Computed values

When the initial uptake of MoOCl4 with no inhibitor on Si(110) capped with one H on every top Si atom, compared with amorphous SiO2 at 4.1 OH per nm² (p_precursor = 10 Pa) is calculated with transition-state theory on optB88-vdW//r²SCAN+rVV10 (no better than guessing on published processes) (remark: r2SCAN+rVV10 missed its lab check on sticking probabilities; first steps on ideal surfaces, not a film's selectivity; one patch of a glass that a learned potential made; the limits are for a further step that takes 1 s or no time; the slab has a lower form; this approach missed its lab check on selectivity; uptake on H-terminated Si(110) may be too low), the log10(r_H:Si(110) / r_SiO2), lower limit, at 250 °C is -8.7, the log10(r_H:Si(110) / r_SiO2), lower limit, at 400 °C is -6.0, the log10(r_H:Si(110) / r_SiO2), lower limit, at 550 °C is -4.3, the upper-bound log10 uptake-rate ratio, Si(110)-H to SiO2, at 250 °C is -5.5, the upper-bound log10 uptake-rate ratio, Si(110)-H to SiO2, at 400 °C is -3.6 and the upper-bound log10 uptake-rate ratio, Si(110)-H to SiO2, at 550 °C is -2.3.

When the reaction O-H* + RuO4 → O-RuO3(OH)* on Si0.5Ge0.5(100) with OH on each dimer's Si and H on its Ge, on alternate sides of the row (10 Pa gas pressure, 1.22 nm² cell) is calculated with transition-state theory on r²SCAN+rVV10 (remark: this method missed its lab check on sticking probabilities; a lower path may exist; a lower, reacted state exists; an electron probably moves on adsorption; one random arrangement of the alloy; the product can fall back, so it assumes a further step that takes 1 s; with estimated vibrations), the log10 of the net rate per site in s⁻¹ at 150 °C, ignoring competing reactions is -6.3, the log10 of the net rate per site in s⁻¹ at 250 °C, ignoring competing reactions is -7.7, the log10 of the net rate per site in s⁻¹ at 350 °C, ignoring competing reactions is -8.6 and the log10 of the net rate per site in s⁻¹ at 450 °C, ignoring competing reactions is -9.3.

We ran transition-state theory on optB88-vdW//r²SCAN+rVV10 on the reaction [C2H5O]* + HfI4 → I* + [C2H5O]HfI3 at a full inhibitor layer of ethanol (bound by EtOH → C2H5O* + ½ H2; 5.7 per nm²) on bare Ru(0001) (1.57 nm² cell, gas at 10 Pa) (remark: not checked against measurements; a lower path may exist; from a constrained structure, not a true saddle; the top may be a constrained point on the way into the layer; with estimated vibrations) and found that its log10 of the surface reaction rate constant relative to the adsorbed state, k in s⁻¹, T = 250 °C is 1.6.

When the reaction C4H9S* + H2O → BuSH + OH* at a full inhibitor layer of butanethiol (bound by BuSH + OH* → C4H9S* + H2O; 5.7 per nm²) on wurtzite-type CoO(0001) surface with a bridging OH coverage of 5.7 nm⁻² (model of the native oxide of Co) (10 Pa gas pressure, 1.40 nm² cell) is calculated with transition-state theory on HSE06-D3(BJ)//r²SCAN+rVV10 (remark: r2SCAN+rVV10 missed its lab check on layers' densities and losses; may be too slow, as its settled product isn't used), the log10 of the backward rate constant (s⁻¹) at 250 °C is 12.1, the Arrhenius activation energy for desorption of the gaseous product at 250 °C is 1.37 eV, the decadic logarithm of the rate constant for release of the gaseous product from the surface in s⁻¹ at 250 °C is 5.6 and the log10 of the reactive sticking coefficient at 250 °C is -12.4.

We ran transition-state theory on rev-vdW-DF2//r²SCAN+rVV10 on the reaction Hf(NMe2)4 → Hf(NMe2)3* + NMe2* (Hf(NMe2)4 = tetrakis(dimethylamido)hafnium) at a full inhibitor layer of isopropanol (bound by iPrOH → C3H7O* + ½ H2; 3.4 per nm²) on Cu (111), bare (10 Pa gas pressure, 1.48 nm² cell) (remark: not checked against measurements; from a constrained structure, not a true saddle; the inhibitors move aside, over an unknown barrier; the product can fall back, so it assumes a further step that takes 1 s; with estimated vibrations) and found that its log10 of the net rate per site in s⁻¹ at 150 °C, ignoring competing reactions is -37.9, its log10 of the net rate per site in s⁻¹ at 250 °C, ignoring competing reactions is -34.2 and its log10 of the net rate per site in s⁻¹ at 350 °C, ignoring competing reactions is -31.7.

We ran transition-state theory on rev-vdW-DF2//r²SCAN+rVV10 on the reaction O-H* + Mo(PhEt)2 → O-Mo(PhEt)(PhEt·H)* (Mo(PhEt)2 = bis(ethylbenzene)molybdenum) on a-Si2N2O with mixed termination (1.7 NH2 + 3.4 OH + 3.4 NH per nm²) (10 Pa gas pressure, 1.18 nm² cell) (remark: this method missed its lab check on sticking probabilities; a higher saddle may lie on the way; a lower path may exist; an unconfirmed saddle; from a constrained structure, not a true saddle; its edge-sharing tetrahedra may be unusually reactive; one patch of a glass that a learned potential made; the product can fall back, so it assumes a further step that takes 1 s; the slab has a lower form) and found that its log10 of the net rate per site in s⁻¹ at 150 °C, ignoring competing reactions is -15.4, its log10 of the net rate per site in s⁻¹ at 250 °C, ignoring competing reactions is -15.4, its log10 of the net rate per site in s⁻¹ at 350 °C, ignoring competing reactions is -15.3 and its log10 of the net rate per site in s⁻¹ at 450 °C, ignoring competing reactions is -15.2.

When the reaction Hf(NEtMe)4 → Hf(NEtMe)3* + NEtMe* (Hf(NEtMe)4 = tetrakis(ethylmethylamido)hafnium) on pristine cubic TaN(100), distorted (lateral cell area: 1.54 nm²) is calculated with optB88-vdW//r²SCAN+rVV10 (remark: not checked against measurements; a structure isn't fully relaxed; its electronic state is in doubt; the ideal slab's distortion is peculiar to this cell), the energy of the adsorbed products relative to the separated reactants is -3.72 eV.

When MoCl5 adsorbed on a full inhibitor layer of (dimethylamino)dimethyl(3,3,3-trifluoropropyl)silane (bound by SiMe2(C2H4CF3)(NMe2) → SiC6H13NF3* + CH3*; 1.3 per nm²) on bare W(110) (1.48 nm² cell) is calculated with r²SCAN+rVV10 (remark: the inhibitors move aside, over an unknown barrier), the d_min(Cl_molecule–W_surface) is 2.45 angstrom, the d_min(Mo_molecule–W_surface) is 2.54 angstrom, the Mo height of the precursor above the pristine layer's top heavy atom is -5.0 angstrom and the q_Bader of the adsorbed molecule is -2.01 e.

When the reaction RuCpEt(CO)2 → Ru(C5H5)(CO)2* + Et* (RuCpEt(CO)2 = dicarbonyl(cyclopentadienyl)(ethyl)ruthenium) at a full inhibitor layer of bis(dimethylamino)dimethylsilane (bound by SiMe2(NMe2)2 → SiC4H12N* + C2H6N*; 1.1 per nm²), less one molecule per cell, on pristine TiN(100) (lateral cell area: 1.78 nm²) is calculated with r²SCAN+rVV10 (remark: not checked against measurements; its electronic state is in doubt), the ETS − E(separated reactants) is -0.34 eV, the barrier height measured from the adsorbed state is 0.74 eV and the transition-state energy difference between the inhibited and uninhibited surfaces (inhibited − uninhibited, each at its best site) is -0.01 eV.

We ran transition-state theory on r²SCAN+rVV10 on the reaction [C6H6N]* + Ru(tmm)(CO)3 → [C6H6N]Ru(tmm)(CO)2* + CO (Ru(tmm)(CO)3 = tricarbonyl(trimethylenemethane)ruthenium) at a full inhibitor layer of aniline (bound by aniline → C6H6N* + H*; 1.7 per nm²) on bare amorphous HfO2 (1.19 nm² cell, gas at 10 Pa) (remark: not checked against measurements; an unconfirmed saddle; one patch of a glass that a learned potential made; with estimated vibrations) and found that its lg(A/s⁻¹) for the forward reaction of the adsorbed reactant, T = 250 °C is 12.7 and its log10 of the surface reaction rate constant relative to the adsorbed state, k in s⁻¹, T = 250 °C is -8.9.

When (1,3-cyclohexadiene)(p-cymene)ruthenium adsorbed on amorphous MoO3 with 4.1 OH per nm² (a model of molybdenum's native oxide) (1.46 nm² cell) is calculated with optB88-vdW//r²SCAN+rVV10 (remark: not checked against measurements; one patch of a glass that a learned potential made), the molecular adsorption energy, E(surface + molecule) − E(surface) − E(molecule) is -2.13 eV.

We ran transition-state theory on r²SCAN+rVV10 on bis(ethylcyclopentadienyl)ruthenium adsorbed on a full inhibitor layer of butanethiol (bound by BuSH → C4H9S* + H*; 2.5 per nm²), less one molecule per cell, on pristine TiC(100) (10 Pa gas pressure, 1.21 nm² cell) (remark: not checked against measurements; with estimated vibrations) and found that its log10(equilibrium coverage) of the molecularly adsorbed species at 250 °C, as a fraction of sites and with reactions neglected is -3.4.

We ran transition-state theory on rev-vdW-DF2//r²SCAN+rVV10 on the reaction [C4H9S]* + Hf(NMe2)4 → NMe2* + [C4H9S]Hf(NMe2)3 (Hf(NMe2)4 = tetrakis(dimethylamido)hafnium) at a full inhibitor layer of butanethiol (bound by BuSH + NH2* → C4H9S* + NH3; 3.4 per nm²) on (2×1)-reconstructed Si(100) with each dimer capped by one NH2 and one H (NH2 groups all on the same side of the row) (10 Pa gas pressure, 1.18 nm² cell) (remark: not checked against measurements; with estimated vibrations) and found that its Ea(from adsorbed state, 250 °C) in the Arrhenius rate law is 2.27 eV, its log10 of the surface reaction rate constant relative to the adsorbed state, k in s⁻¹, T = 250 °C is -12.0, its log10 of the backward rate constant (s⁻¹) at 250 °C is -11.5 and its log10 of the reactive sticking coefficient at 250 °C is -26.4.

When the reaction [C6H6N]* + Ru(EtCp)2 → EtCp* + [C6H6N]Ru(EtCp) (Ru(EtCp)2 = bis(ethylcyclopentadienyl)ruthenium) at a full inhibitor layer of aniline (bound by aniline + OH* → C6H6N* + H2O; 3.3 per nm²), less one molecule per cell, on hydroxylated h-La2O3(0001) with 10.0 OH nm⁻² (10 Pa gas pressure, 1.20 nm² cell) is calculated with transition-state theory on optB88-vdW//r²SCAN+rVV10 (remark: not checked against measurements; from a constrained structure, not a true saddle; the constraint may raise the top; the slab has a lower form; the surface has many forms, and lower ones may exist; the true top may be higher; with estimated vibrations), the log10 of the surface reaction rate constant relative to the adsorbed state, k in s⁻¹, T = 250 °C is -26.7.

When the reaction N-H* + RuCp2 → N-Ru(C5H5)* + CpH (RuCp2 = bis(cyclopentadienyl)ruthenium) on NH2-functionalized α-cristobalite SiO2(101) (4.9 groups nm⁻²) (lateral cell area: 1.63 nm²) is calculated with HSE06-D3(BJ)//r²SCAN+rVV10 (remark: r2SCAN+rVV10 missed its lab check on barriers; a higher saddle may lie on the way; the slab has a lower form; the surface is metastable, as it has a lower form), the barrier height measured from the adsorbed state is 2.72 eV and the ETS − E(separated reactants) is 1.87 eV.

When the reaction Hf(MeCp)2Me(OMe) → C14H19HfO* + H* (by C-H scission; Hf(MeCp)2Me(OMe) = methoxo(methyl)bis(methylcyclopentadienyl)hafnium) on Pt (111), bare (lateral cell area: 1.07 nm²) is calculated with optB88-vdW//r²SCAN+rVV10 (remark: not checked against measurements; its electronic state is in doubt), the energy of the adsorbed products relative to the separated reactants is -1.88 eV.

When the reaction O-H* + MoO2Cl2 → O-MoO2Cl* + HCl at a full inhibitor layer of butanethiol (bound by BuSH + OH* → C4H9S* + H2O; 3.0 per nm²) on hydroxylated m-ZrO2(-111) with 4.5 × 10¹⁴ bridging OH/cm² (10 Pa gas pressure, 1.33 nm² cell) is calculated with transition-state theory on optB88-vdW//r²SCAN+rVV10 (remark: not checked against measurements; from a constrained structure, not a true saddle; the products lie above the transition state; with estimated vibrations), the Ea(from adsorbed state, 400 °C) in the Arrhenius rate law is 1.19 eV, the log10 of the surface reaction rate constant relative to the adsorbed state, k in s⁻¹, T = 400 °C is 4.3 and the log10 of the reactive sticking coefficient at 400 °C is -0.2.

When the reaction HfCl4 → HfCl4 (which only trades Cl with the surface, and is left with no bond to it) on Cl/NH-terminated β-Si3N4(0001) (6.0 Cl nm⁻², 6.0 NH nm⁻²) (10 Pa gas pressure, 1.50 nm² cell) is calculated with transition-state theory on ωB97M-V//r²SCAN+rVV10 (remark: r2SCAN+rVV10 missed its lab check on sticking probabilities; a product has no bond to the surface, and might desorb; the product can fall back, so it assumes a further step that takes 1 s), the log10 of the net rate per site in s⁻¹ at 150 °C, ignoring competing reactions is -16.9, the log10 of the net rate per site in s⁻¹ at 250 °C, ignoring competing reactions is -13.8, the log10 of the net rate per site in s⁻¹ at 350 °C, ignoring competing reactions is -11.6 and the log10 of the net rate per site in s⁻¹ at 450 °C, ignoring competing reactions is -10.4.

When the reaction [C6H5O3P]H* + MoCl5 → [C6H5O3P]MoCl4* + HCl at a full inhibitor layer of phenylphosphonic acid (bound by PhPO3H2 + OH* → PC6H6O3* + H2O; 3.6 per nm²) on amorphous Al2O3 surface bearing 7.2 OH groups per nm² (lateral cell area: 1.11 nm²) is calculated with HSE06-D3(BJ)//r²SCAN+rVV10 (remark: not checked against measurements; a chelated product may be lower; one patch of a glass that a learned potential made; the slab has a lower form), the reaction energy including product desorption, relative to the separated reactants is 0.39 eV.

We ran r²SCAN+rVV10 on the reaction [C4H9S]* + Si(NCO)4 → NCO* + [C4H9S]Si(NCO)3 at a full inhibitor layer of butanethiol (bound by BuSH → C4H9S* + ½ H2; 5.9 per nm²) on Mo (110), bare (lateral cell area: 1.54 nm²) and found that its Bader atomic charge of the Mo atom taking part in the reaction, at the transition state is 0.47 e, its Bader atomic charge of the S atom taking part in the reaction, at the transition state is -0.60 e, its Bader atomic charge of the Si atom taking part in the reaction, at the transition state is 3.14 e and its Bader atomic charge of the N atom taking part in the reaction, at the transition state is -1.62 e.

We ran transition-state theory on optB88-vdW//r²SCAN+rVV10 on butanethiol adsorbed on pristine NiAl(110) (10 Pa gas pressure, 0.92 nm² cell) (remark: not checked against measurements) and found that its log10(equilibrium coverage) of the molecularly adsorbed species at 250 °C, as a fraction of sites and with reactions neglected is -6.0.

We ran transition-state theory on rev-vdW-DF2//r²SCAN+rVV10 on the reaction O-H* + TiCl4 → O-TiCl3* + HCl at a full inhibitor layer of acetylacetone (enol) (bound by Hacac + OH* → C5H7O2* + H2O; 2.0 per nm²), less one molecule per cell, on amorphous TiO2 with 4.1 OH per nm² (1.46 nm² cell, gas at 10 Pa) (remark: not checked against measurements; one patch of a glass that a learned potential made; with estimated vibrations) and found that its log10 of the net rate per site in s⁻¹ at 150 °C, ignoring competing reactions is 2.7, its log10 of the net rate per site in s⁻¹ at 250 °C, ignoring competing reactions is 2.2 and its log10 of the net rate per site in s⁻¹ at 350 °C, ignoring competing reactions is 1.8.

We ran ωB97M-V//r²SCAN+rVV10 on the reaction Si-H* + Hf(NEtMe)4 → Si-NEtMe* + HfH(NEtMe)3 (Hf(NEtMe)4 = tetrakis(ethylmethylamido)hafnium) on 4H-SiC(0001) slab with every top-layer silicon atom terminated by one hydrogen atom (lateral cell area: 1.56 nm²) (remark: not checked against measurements; on the hexagonally stacked one of this polytype's two terraces) and found that its reaction energy including product desorption, relative to the separated reactants is 0.69 eV.

We ran transition-state theory on rev-vdW-DF2//r²SCAN+rVV10 on MoF6 adsorbed on bare Rh(111) (0.99 nm² cell) (remark: this method missed its lab check on desorption; its electronic state is in doubt; r2SCAN+rVV10's magnetism here may be an artefact) and found that its Arrhenius Ea for molecular desorption at 250 °C is 0.79 eV, its lg(k_des/s⁻¹), molecular desorption, T = 150 °C is 6.1, its lg(k_des/s⁻¹), molecular desorption, T = 250 °C is 7.9, its lg(k_des/s⁻¹), molecular desorption, T = 350 °C is 9.1 and its lg(k_des/s⁻¹), molecular desorption, T = 450 °C is 10.0.

We ran r²SCAN+rVV10 on the reaction C2H5O* + H2O → EtOH + OH* at a full inhibitor layer of ethanol (bound by EtOH + OH* → C2H5O* + H2O; 5.6 per nm²) on Cu2O(100) with 5.6 bridging OH per nm² (a model of copper's native oxide) (1.43 nm² cell) and found that its H–O separation at the saddle point for the bond that forms is 1.45 angstrom, its O–Cu separation at the saddle point for the bond that forms is 2.14 angstrom, its dTS(O–H) of the bond cleaved in the reaction is 1.04 angstrom, its O-Cu interatomic distance at the TS geometry (shorter of two bonds broken in the reaction) is 1.84 angstrom, its oxygen–copper distance in the transition state for the longer of the two such bonds broken in the reaction is 2.23 angstrom and its lower limit of the transition-state imaginary frequency is 106 1/cm.

We ran r²SCAN+rVV10 on the reaction Hf(NMe2)4 → Hf(NMe2)3* + NMe2* (Hf(NMe2)4 = tetrakis(dimethylamido)hafnium) at a full inhibitor layer of butanethiol (bound by BuSH + OH* → C4H9S* + H2O; 5.5 per nm²) on wurtzite-phase ZnO(0001) hydroxylated to a coverage of 5.6 bridge-bonded OH per nm² (lateral cell area: 1.44 nm²) (remark: not checked against measurements; from a constrained structure, not a true saddle; the polar slab has an unscreened field) and found that its ETS − E(separated reactants) is 9.17 eV, its barrier height measured from the adsorbed state is 9.73 eV and its transition-state energy difference between the inhibited and uninhibited surfaces (inhibited − uninhibited, each at its best site) is 12.19 eV.